DFT results

[r2SCAN with HSE06 band edges] β-Ga2O3, lithium dopant on a gallium site, at the 4i position with 4 O nearest neighbours at 1.85 Å on average (remark: a further charge may be stable): highest stable charge q = 0.00 e
[HSE06 ΔSCF on r2SCAN geometries] a-InGaZnO4 (low density, 5.24 g/cc), Zn atom (with a share of the trapped electrons; neighbours O at 1.90, 1.93, 1.97 and 2.24 Å; nearest metal Ga at 3.19 Å; 2.46 Å from the defect) at an O vacancy (charge 0; the missing O was bonded to 2 In and 2 Zn; nearest metals In at 1.8 Å, In at 2.2 Å, Zn at 2.5 Å and Zn at 2.6 Å) (remark: not checked against measurements; a learned potential made the glass): zinc 2p core-level binding energy minus its mean value in the film without defects = 0.31 eV
[rev-vdW-DF2] CH3O_ads → CH3_ads + O_ads on silicon-terminated NbSi2(10-12) (remark: this method missed its lab check; a structure isn't fully relaxed; the surface itself rearranges): Ea from the adsorbed reactant = 1.38 eV
[hybrid DFT (HSE06)] baddeleyite-type HfO2, cobalt at an interstitial site, energetically preferred configuration in each charge state (remark: the supercell may bias an open shell's anisotropy; not checked against measurements): formation enthalpy change ΔHf of the defect (q = +3, EF = E_VBM) at -1.5% hydrostatic volumetric strain = 123 meV, formation enthalpy change ΔHf of the defect (q = +3, EF = E_VBM) at +1.5% hydrostatic volumetric strain = -169 meV, formation energy at -2% (001) biaxial strain relative to the unstrained crystal, charge state +3, Fermi level at the valence band maximum = 108 meV, formation energy at +2% (001) biaxial strain relative to the unstrained crystal, charge state +3, Fermi level at the valence band maximum = -264 meV, ΔEf (q = +3, EF = E_VBM) at -1% strain under uniaxial stress along [100] = -8 meV, ΔEf (q = +3, EF = E_VBM) at +1% strain under uniaxial stress along [100] = -7 meV